Calculated properties

bare m-HfO2(001) surface, etch step HF(g) → F (on 2 Hf) + H (on 1 O) (HF splitting its H-F bond, starting over Hf and O), surface area of 1.06 nm² per cell
functional: rev-vdW-DF2//r2SCAN+rVV10
remark: not checked against measurements; the surface is metastable, as it has a lower form
reaction energy with the separated reactants as the zero of energy: -1.61 eV

the gas-phase addition VOCl3 + H2O → V(OH)2Cl3
functional: ωB97X-D3(BJ)
internuclear distance R(H-O) of the ruptured bond in the reaction product: 3.93 Å
Mayer bond order of the broken H-O bond in the product: 0.00
d(V–O) of the new bond in the product: 1.74 Å
Mayer's bond order for the new vanadium-oxygen bond in the reaction product: 1.32
d(H–O) of the new bond in the product: 0.97 Å
Mayer's bond order for the new hydrogen-oxygen bond in the reaction product: 0.92

hydroxylated (101) surface of α-cristobalite SiO2, 4.9 OH nm⁻², all single silanols, reaction O-SiMe2(NMe2)* + N2O → O-SiMe(NMe2)(OMe)* + N2 (oxidant's insertion; following O-H* + SiMe2(NMe2)2 → O-SiMe2(NMe2)* + HNMe2; the grafted Si is bonded to one O of the surface), A = 1.63 nm² per surface cell
functional: transition-state theory on ωB97M-V//r2SCAN+rVV10 with a CCSD(T) cluster correction
remark: not checked against measurements
log10 of the number of barrier crossings per second per free site from the gas at 1 Torr, 100 °C: -30.6
log10 of the number of barrier crossings per second per free site from the gas at 1 Torr, 200 °C: -23.5
log10 of the number of barrier crossings per second per free site from the gas at 1 Torr, 300 °C: -18.9
log10 of the number of barrier crossings per second per free site from the gas at 1 Torr, 400 °C: -15.6
log10(k/s⁻¹) from the adsorbed state at 100 °C: -24.3
log10(k/s⁻¹) from the adsorbed state at 200 °C: -16.6

Ni at the Σ5 (210)[001] symmetric tilt grain boundary in bcc Mo, one solute atom per 0.89 nm²
functional: PBEsol
remark: the same calculation in r2SCAN missed its lab check
minimum segregation energy over all sites, relative to a substitutional site in bulk Mo (negative if bound): -1.49 eV

underdense amorphous InGaZnO4 of density 5.24 g/cm³, In atom (bonded to 5 O at 2.03 to 2.35 Å), undefected host, quenched structure no. 2
functional: r2SCAN with semicore states
remark: such values missed their lab check, which had only other elements; a learned potential made the glass
C_Q(¹¹⁵In): -255 MHz

NbAs (I4_1md, #109), free-standing (112) slab, 0.68 nm thick,, thickness: 6 atomic layers, surfaces: nonequivalent, top termination: Nb
functional: PBEsol on rescaled r2SCAN geometries
remark: functionals differ widely on its moments
max. site magnetic moment: 0.41 Bohr magnetons
min. on-site moment μ_min (negative if antiparallel to μ_max): 0.00 Bohr magnetons
sum of local magnetic moments per 12-atom cell: 1.40 Bohr magnetons

pristine (0001) facet of β-phase Si3N4, surface Si atom (bonded to 3 N, and to N of the adsorbate; 0.3 Å below the adsorbate-free surface's top heavy atom) beside intact adsorbed pyridine, adsorbate coverage of 0.67 per nm²
functional: HSE06 ΔSCF on r2SCAN+rVV10 geometries
remark: its lab check passed, but had no case like this; the surface is metastable, as it has a lower form
EB(Si 2p3/2) (adsorbate-free surface E_vac = 0, calibrated to one experimental line): 107.38 eV
Si 2p3/2 core-level shift with respect to the substrate line: 0.56 eV

diamond cubic Si (Fd-3m, #227), complex formed by a substitutional Sb impurity and interstitial F (Sb_Si–F_i), global-minimum configuration found for each charge state
functional: DD-r2SCAN
minimum principal component of the elastic dipole tensor for q = 0 (positive = expansive): 11.6 eV
median of the three elastic dipole tensor eigenvalues for the defect with charge 0 (positive when the crystal tends to expand): 11.9 eV
maximum eigenvalue of the elastic dipole tensor Pij for q = 0 (positive = expansive): 11.9 eV

clean Ru(0001), reaction [C5H6O2]H* + HfCp(OMe)3 → [C5H6O2]Hf(C5H5)(OMe)2* + MeOH (HfCp(OMe)3 = (cyclopentadienyl)trimethoxohafnium) at a full inhibitor layer of acetylacetone (enol) (bound by Hacac → C5H7O2* + ½ H2; 2.5 per nm²), cell footprint 1.57 nm², gas pressure set to 10 Pa
functional: transition-state theory on optB88-vdW//r2SCAN+rVV10
remark: not checked against measurements; with estimated vibrations
log10 of the site-normalized net reaction rate in s⁻¹ at 150 °C, with competing channels neglected: -3.5
log10 of the site-normalized net reaction rate in s⁻¹ at 250 °C, with competing channels neglected: -4.1
log10 of the site-normalized net reaction rate in s⁻¹ at 350 °C, with competing channels neglected: -4.4

polar orthorhombic (Pca21) Hf0.5Zr0.5O2 with Sc on 12.5% of the cation sites and Nb on 12.5% of the cation sites, stress-free, one quasi-random Hf12Zr12Sc4Nb4O64 cell
functional: r2SCAN+rVV10
remark: not checked against measurements
mean high-frequency relative permittivity: 5.09

2-atom Co nanocluster on the (100) face of Si0.5Ge0.5 (2×1 reconstruction, each dimer atom bearing one hydrogen atom), most stable isomer identified, with any surface reaction
functional: r2SCAN+rVV10
remark: it reacts with the surface, and a lower structure may well be missing
shortest Co-Co internuclear distance in the cluster: 2.50 Å
shortest distance to a surface H atom: 1.58 Å
qB(cluster): -0.73 e
Hirshfeld net spin population N↑ − N↓ of the cluster: 1.5 Bohr magnetons
metal–support adhesion energy of the whole cluster, with the free cluster held in its adsorbed shape (positive if bound): 4.93 eV

clean W(110), reaction HfCl4 → HfCl3* + Cl* at a full inhibitor layer of dichlorodimethylsilane (bound by SiMe2Cl2 → SiC2H6* + 2 Cl*; 2.0 per nm²), cell footprint 1.48 nm², gas pressure set to 10 Pa
functional: transition-state theory on rev-vdW-DF2//r2SCAN+rVV10
remark: not checked against measurements; from a constrained structure, not a true saddle; the inhibitors move aside, over an unknown barrier; the product can fall back, so it assumes a further step that takes 1 s; with estimated vibrations
log10 of the site-normalized net reaction rate in s⁻¹ at 150 °C, with competing channels neglected: -6.6
log10 of the site-normalized net reaction rate in s⁻¹ at 250 °C, with competing channels neglected: -8.1
log10 of the site-normalized net reaction rate in s⁻¹ at 350 °C, with competing channels neglected: -9.0

vitreous Al2O3, reaction Al-O + H2O → Al-OH + H-O of one molecule with one Al-O bond, bond selected as typical, Al–O distance 1.78 Å, first shell of 5 O for the attacked Al and 3 Al for the leaving O, Al–O–Al angles involving the bond 129°, 136°
functional: rev-vdW-DF2 on r2SCAN+rVV10 geometries
remark: the same calculation in r2SCAN+rVV10 missed its lab check on reaction energies; a learned potential made the glass; other bonds change too; the search is unsure in glasses with a metal; the attacked bond doesn't fully break
E(product) − E(empty glass) − E(free molecule): 0.50 eV

an adlayer of C6H6 on Si-terminated Mo5Si3(110), 1.68 nm² cell
functional: rev-vdW-DF2
Φ at 2.4 adsorbates per nm²: 4.53 eV
adsorbate Bader charge, averaged over the adlayer, at 2.4 adsorbates/nm²: -0.02 e
Φ at 3.0 adsorbates per nm²: 4.19 eV
adsorbate Bader charge, averaged over the adlayer, at 3.0 adsorbates/nm²: -0.59 e
Φ at 3.6 adsorbates per nm²: 4.32 eV
adsorbate Bader charge, averaged over the adlayer, at 3.6 adsorbates/nm²: -0.25 e

In-Ga-Zn oxide (amorphous, 1:3:6 metal atomic ratio), O atom (bonded to 1 In, 1 Ga and 1 Zn; 2.90 Å from the defect) at interstitial H (charge -1; as H on metal; nearest metals Ga at 1.6 Å, Zn at 1.9 Å, Ga at 2.5 Å, Zn at 3.2 Å and Zn at 3.5 Å)
functional: HSE06 on r2SCAN geometries
remark: such values missed their lab check; a learned potential made the glass; usually not the lowest form at this charge
oxygen-17 quadrupolar coupling C_Q: 4.56 MHz

the gas-phase reaction Mo(EtCp)(CO)2(NO) + H2 → MoH(CO)2(NO) + EtCpH
functional: PBE0-D3(BJ)
remark: not checked against measurements
reaction enthalpy at 298 K: 306.1 kJ mol⁻¹
molar reaction entropy Δ_rS_m at 298 K and 1 bar: 78 J/(mol K)

(Al, F) co-doped rutile TiO2 with 1 Al replacing Ti and 1 F replacing O in 8 formula units, +2% biaxially strained (110) film, most favorable arrangement found, P1 structure, a ≤ b in the ideal rutile setting
functional: PBEsol on r2SCAN+rVV10 geometries
remark: not checked against measurements
average oxygen Born charge along a: -2.76 e
mean Born charge of oxygen in the b direction: -2.77 e
average Born effective charge of O along the c axis: -3.24 e
average fluorine Born charge along a: -1.59 e
mean Born charge of fluorine in the b direction: -1.59 e
average Born effective charge of F along the c axis: -1.68 e

γ-Nb4N3 (I4/mmm, #139)
functional: rev-vdW-DF2
phonon cutoff frequency ν_max, excluding LO–TO splitting: 611 cm-1
E_ZPE: 0.061 eV atom⁻¹
vibrational entropy S_vib(298 K), per mol f.u.: 149.2 J/(mol K)

wurtzite Al0.67Sc0.33N with La on 8.33% of the cation sites, (0001) film at +2% biaxial strain, one quasi-random Al28Sc16La4N48 cell, single domain
functional: r2SCAN+rVV10
frozen-ion piezoelectric stress coefficient e33: -0.43 C/m²
e33, ionic part: 3.37 C/m²
elastic stiffness coefficient C33, clamped-ion contribution: 329 GPa

amorphous-phase In2O3, O atom (bonded to 4 In; 2.71 Å from the defect) at an O vacancy holding two H (charge 0; as two H on metals; the missing O was bonded to 4 In; nearest metals In at 1.8 Å, In at 2.4 Å, In at 2.5 Å, In at 3.1 Å and In at 3.7 Å)
functional: LAK on r2SCAN geometries
remark: such values missed their lab check; a learned potential made the glass
oxygen-17 quadrupolar coupling C_Q: 2.74 MHz

gas-phase reaction AlH2(NEt2) → AlH3 + EtN=CHMe
functional: r2SCAN-D4//PBE0-D3(BJ)
remark: not checked against measurements
reaction enthalpy at 298 K: 170.6 kJ mol⁻¹

substitutional N at the O site with added H near the interface between amorphous Al2O3 and bixbyite In2O3(001), site in bixbyite In2O3, depth 7.2 Å, origin at interface 1
functional: r2SCAN
remark: one site in one model; not checked against measurements
energy of the passivation reaction (products minus reactants), with the atomic chemical potential set by H2 molecules and EF at the centre of the gap of bixbyite In2O3: -1.86 eV

AlCl3 on a suspended single layer of MoS2, molecular adsorption, coverage 0.72 nm⁻²
functional: r2SCAN+rVV10
remark: not checked against measurements; counts from the monomer, though the vapour can be largely dimers
electronic adsorption energy ΔE_ads, exothermic negative: -0.75 eV